GGA-PBE gives the (11-20) surface of In3Al2P3As2 [R3m] (8.3 Å film) an ionization potential of 5.28 eV.
DFT-LDA predicts that the Cl1 F1 Li2(110) surface [#123] (thickness t = 21.2 Å) has an ionization potential of 7.59 eV.
HSE06 hybrid DFT gives the ordered In₀.₅Ga₀.₅P₀.₅As₀.₅(112̄0) surface [#160] (thickness t = 8.1 Å) an ionization potential of 5.48 eV.
PBE+D3(BJ) gives a 2D sheet of massicot (PbO) (2-layer) an ionization potential of 4.73 eV.
r2SCAN meta-GGA gives the Ge1 O4 Pb1(010) surface [#65] (thickness t = 13.7 Å) an ionization potential of 7.75 eV.
GGA-PBE gives a 2D sheet of ordered MoSe₀.₅S₁.₅ [#8] (2-layer) (remark: doubtful) an ionization potential of 4.89 eV.
GGA-PBE predicts that the Cl3 H1 Rb4(110) surface [#123] (thickness t = 6.5 Å) has an ionization potential of 3.97 eV.
GGA-PBE predicts that a 2D sheet of S1 Se1 Zr1 [#164] (4-layer) has an ionization potential of 5.93 eV.
AM05 gives the (001) face of sylvite (KCl) (thickness t = 15.6 Å) an ionization potential of 6.16 eV. Experiment gives KCl (Fm-3m) an ionisation energy of 8.72 eV (photoelectric threshold).
GGA-PBEsol gives the ordered ZnSe₀.₅S₀.₅(112̄0) surface [#156] (thickness t = 5.8 Å) an ionization potential of 6.05 eV.
PBEsol+D3(BJ) predicts that the ordered Mg₀.₅Zn₀.₅O(112̄0) surface [#166] (thickness t = 8.9 Å) has an ionization potential of 4.77 eV.
PBE+D3(BJ) gives a 2D sheet of Cd1 Cl2 [#115] (2-layer) an ionization potential of 7.86 eV.
GGA-PBE gives the Al2 As2 Ga1 P1(112̄0) surface [#156] (thickness t = 5.9 Å) an ionization potential of 5.35 eV.
r2SCAN meta-GGA gives the (010) face of lautite (CuAsS) [#62] (thickness t = 5.6 Å) an ionization potential of 5.01 eV.
HSE06@PBE gives the As1 Ga3 P2(100) surface [#44] (thickness t = 7.8 Å) an ionization potential of 5.63 eV.
SCAN predicts that the (0001) surface of β-Si3N4 [P63/m] (7.3 Å film) has an ionization potential of 6.03 eV.